Compound  Symmetry  Method  net magnetic moment μ [μB per atom]  measured
K₅V₃F₁₄  #66  r²SCAN+U  0.00  K5V3F14 (chiolite type, P4/mnc): saturation moment per atom 0.0977 μB (single crystal, 0 K, bulk magnetization)